Q: What does HSE06 give for C_Si near the 4H-SiC(11-20)/SiO2 interface (layer: amorphous SiO2, distance from interface 2: 2.1 Å, bonded atoms: 4 O) (remark: one site in one model; this method missed its lab check; includes rebonding)?
A: The E_opt(+1 → 0) above EV of 4H-SiC is 2.06 eV, the ionic relaxation energy in charge state 0 after a vertical transition from charge state +1 is 0.99 eV and the mass-weighted atomic displacement on charge capture or emission, ΔQ (+1/0) is 7.8 amu^½ Å.